First-principles data

* Ge (germanium) (space group I4/mmm): PBE bulk modulus 45 GPa [observed: Ge (4-coordinated, Fd-3m): bulk modulus 75 GPa]